Simulation summary

| Crystal | Space group | Case | Functional | Remark | Result |
|---|---|---|---|---|---|
| carbon (C) | Fd-3m, no. 227 | substitutional Mg neighboring a H interstitial defect (Mg(C)–H(i)), charge 0, spin 1/2, about Cs symmetry, nucleus: C with 4 C at 1.52 to 1.55 Å, 2.27 Å from the atom with the most spin, mean of 4 alike | r2SCAN on HSE06 geometries | in a test radical the isotropic part was over 25% off the all-electron value | A_iso(¹³C) 23.2 MHz; anisotropic ¹³C HFC A_aniso (A∥ = A_iso + 2A_aniso) 4.14 MHz |
| 4H-silicon carbide | - | vanadium incorporated on the Si sublattice neighboring a F interstitial defect, 4H polytype, charge +1, spin 1/2, on the quasi-cubic site of Si, about C1 symmetry, nucleus: C with 4 Si at 1.96 to 1.98 Å and 1 V at 2.14 Å, 2.14 Å from the atom with the most spin | DD-PBE0 on HSE06 geometries | - | A_iso(¹³C) -5.64 MHz; anisotropic ¹³C HFC A_aniso (A∥ = A_iso + 2A_aniso) 4.01 MHz; integrated spin magnetization in the atom's Voronoi volume 0.037 electrons |